DFT results

NaBi, (110) slab, approx. thickness: 12 Å, orientation: {100} (parent cubic basis), substitution: Cd for outermost Na by DFT (PBEsol) → work function φ 4.4 eV
B19 TiAu(110) slab [Pmma, no. 51], 4.9 Å thick by DFT (r2SCAN) (remark: doubtful) → work function φ 4.5 eV
orthorhombic IrNiSi₂(010) slab [Pmc2₁, no. 26], 6.0 Å thick by DFT (PBE) → work function φ 4.8 eV
AlB2-type vanadium diboride(112̄0) slab [P6/mmm, no. 191], 9.0 Å thick by DFT (LDA) → work function φ 5.6 eV [lab value: VB2 (P6/mmm): work function = 3.88 eV (probably effective work function, thermionic emission)]